Simulation summary

r²SCAN molecular dynamics predicts that the recoil ejection of Si from the surface of pristine (100)-oriented Si0.5Ge0.5 surface with p(2×2)-ordered asymmetric dimers (kick 25° from the outward normal at a random open azimuth to the Si atom, which has 3 Si-Ge bonds to the surface and lies 0.88 Å below the highest atom, 1.22 nm² cell at 0 K, one trajectory after a recoil of 6.818 eV) has a magnetic moment within the Si's atomic spheres (at 93.01 fs) of 0.54 μB and a magnetic moment within the Si's atomic spheres (at 118.68 fs) of 0.56 μB.